DFT results

An O atom (bonded to 3 In and 1 Zn; 2.67 Å from the defect) at interstitial H (charge +1; as a hydroxyl; nearest metals Zn at 2.2 Å, In at 2.5 Å, In at 2.6 Å, Ga at 2.6 Å and In at 2.7 Å) in amorphous InGaZnO4 was studied in HSE06 on r2SCAN geometries (remark: such values missed their lab check; a learned potential made the glass), where its NQCC C_Q for ¹⁷O equals 2.49 MHz.